First-principles data

| formula | case | method | remark | energy of the conduction valley at Γ relative to the band edge (undoped host) [eV] | change on doping in the energy of the conduction valley at Γ relative to the band edge [eV] | energy of the conduction valley at 0.81 of the way from Γ to X relative to the band edge (undoped host) [eV] | change on doping in the energy of the conduction valley at 0.81 of the way from Γ to X relative to the band edge [eV] |
|---|---|---|---|---|---|---|---|
| Ge (Fd-3m) with Si on 0.781% of the Ge sites (3.4×10²⁰ cm⁻³) | periodic array of neutral dopants, at the undoped r2SCAN lattice, no spin-orbit coupling, conduction band edge taken at L | LAK on r²SCAN geometries | not checked against measurements | 0.032 | 0.009 | 0.300 | -0.006 |
| Fd-3m Ge_(1−x)Sb_x with x = 0.463% (2.0×10²⁰ substitutional Sb atoms per cm³) | periodic dopants in charge state q = 0, undoped lattice parameters from r2SCAN, w/o SOC, CB edge taken as E<sub>c</sub>(L) | LAK on r²SCAN geometries | not checked against measurements | 0.032 | 0.006 | 0.301 | -0.006 |
| Bi-substituted Ge (Fd-3m, dopant site fraction 3.12%, dopant density 1.4×10²¹ cm⁻³) | periodic dopants in charge state q = 0, undoped lattice parameters from r2SCAN, w/o SOC, CB edge taken as E<sub>c</sub>(L) | LAK on r²SCAN geometries | not checked against measurements | 0.032 | -0.024 | 0.301 | -0.019 |
| Fd-3m Ge_(1−x)As_x with x = 0.781% (3.4×10²⁰ substitutional As atoms per cm³) | periodic dopants in charge state q = 0, undoped lattice parameters from r2SCAN, w/o SOC, CB edge taken as E<sub>c</sub>(L) | LAK on r²SCAN geometries | not checked against measurements | 0.032 | -0.027 | 0.300 | 0.006 |